| Formula | Symmetry | System | Functional | Remark | Result |
|---|---|---|---|---|---|
| tetragonal TiHf2SiO8 | No. 119 | +1.2% shear, axes [110] and [001] | PBE | - | hole effective mass (harmonic mean over directions) 4.294 m₀ |
| alpha-MgSO4 | - | biaxially strained by -1.5% in the (001) plane | LAK | doubtful | hole effective mass (harmonic mean over directions) 2.019 m₀ |
| monoclinic Al2Ga4P5Sb | No. 8 | biaxially strained by -1.6% in the (010) plane | PBEsol | - | hole effective mass (harmonic mean over directions) 0.204 m₀; strain-induced change in total energy 6.003 meV per atom; mean biaxial stress (tension positive) -2.730 GPa |
| Zn6SSe5 | R3 | - | r2SCAN | - | hole effective mass (harmonic mean over directions) 0.364 m₀; Voigt–Reuss–Hill shear modulus 30.33 GPa; E_VRH 79.05 GPa; elastic stiffness c11 109.7 GPa; elastic stiffness c12 50.53 GPa |
| CsBaBr3 | Pnma | - | LAK | - | hole effective mass (harmonic mean over directions) 1.842 m₀ |
| tetragonal Al2Sc4InN7 | No. 107 | - | PBE | doubtful: the gap is so narrow that the bands may be inverted | hole effective mass (harmonic mean over directions) 0.586 m₀ |
| cubic AuCa2N | No. 225 | - | r2SCAN | - | hole effective mass (harmonic mean over directions) 0.255 m₀ |
| tetragonal LuSi2TaO8 | No. 82 | +2.4% (001) biaxial strain, out-of-plane dimension fixed | PBE | doubtful | hole effective mass (harmonic mean over directions) 1.605 m₀ |